Computed values

We ran r2SCAN+U on perovskite potassium nickel trifluoride and found that its magnetic moment per atom is 0.0 μB per atom.

We ran r2SCAN on Sr(BH4)2 (strontium borohydride) (Pbcn) and found that its DOS effective mass m_d* of the conduction band is 1.8 m_0, its N_c at 300 K is 5.9e+19 cm⁻³, its splitting between the lowest and second-lowest conduction bands is 0.00 eV, its valence-band hole effective mass is 1.9 m_0, its m_dh* is 1.6 m_0 and its valence band effective density of states N_v at 300 K is 5.1e+19 cm⁻³.

When Cs8HBr4Cl3 (R-3m) is calculated with r2SCAN+rVV10, the electric field gradient V_zz at H is -0.006 ×10²¹ V/m², the EFG asymmetry (H) is 0.00, the H quadrupolar coupling magnitude is 0.0004 MHz, the highest ν_NQR(H) is 0.0003 MHz, the electric field gradient V_zz at Cl is -0.27 ×10²¹ V/m² and the EFG asymmetry (Cl) is 0.65.

When CsRb2As2 (C2/m) is calculated with r2SCAN+rVV10, the NN As–As separation is 2.40 Å, the Rb–As nearest-neighbor distance is 3.47 Å and the Cs–As nearest-neighbor distance is 3.82 Å.

When Pd8InGa2 (C2/m) is calculated with r2SCAN, the ρλ figure of merit along the worst transport axis is 16.2 ×10⁻¹⁶ Ω m².

When Na3Bi2UTe6 (C2/m) is calculated with r2SCAN+rVV10, the magnetic moment per atom is 0.0 μB per atom.

We ran r2SCAN on Mg4In5Ga (P4/mmm) and found that its ρλ figure of merit along the worst transport axis is 13.5 ×10⁻¹⁶ Ω m².

When Sc5Mg4Ti (P4/mmm) is calculated with r2SCAN, the Sc 3d PDOS at E_F (states/eV/Sc atom) is 1.03 and the Ti 3d PDOS at E_F (states/eV/Ti atom) is 1.18.